First-principles data

formula & symmetry & system & method & typical dNN(Co–Co) [angstrom] & typical separation of Co from its nearest Si neighbour [angstrom] & typical dNN(Si–Si) [angstrom] \\
\hline
cobalt disilicide & Fm-3m & randomly placed Co vacancies, 17% of Co sites, equivalent to 5.8 per 100 total lattice sites & GGA-PBEsol & 3.66 & 2.27 & 2.57 \\